Compound & Space group & Method & Result \\
\hline
hexagonal ScMnSi & P$\bar{6}$2m & DFT-r2SCAN & net spin moment 0.00 μ_B/atom \\
tetragonal CaAs$_{2}$O$_{4}$ & P4$_{2}$/mbc & DFT-r2SCAN & shear modulus μ 17 GPa; elastic modulus (E) 46 GPa \\
hexagonal Sr$_{4}$Y$_{6}$Si$_{6}$O$_{25}$ & P$\bar{6}$ & DFT-r2SCAN & volume 13.3 A^3/atom \\
tetragonal Cs$_{2}$Li$_{2}$Ba$_{2}$MgF$_{10}$ & I4/mmm & r²SCAN+rVV10 & net spin moment 0.00 μ_B/atom \\